| Formula | Case | Method | CQ(¹⁷O) [MHz] | Voronoi spin population of the atom [electrons] |
|---|---|---|---|---|
| alpha-aluminium oxide | C(O)–Y(Al) pair, charge -1, spin 1/2, about C1 symmetry, nucleus: O with 4 Al at 1.85 to 2.04 Å, 2.66 Å from the atom with the most spin | r2SCAN on HSE06 geometries | 2.78 | 0.040 |
| monoclinic hafnium dioxide | C(O)–Nb(Hf) pair, charge +2, spin 1/2, on the O site with 3 Hf at a mean 2.08 Å, about C1 symmetry, nucleus: O with 3 Hf at 2.05 to 2.11 Å, 2.8 Å from the atom with the most spin | r2SCAN on HSE06 geometries | -0.65 | 0.019 |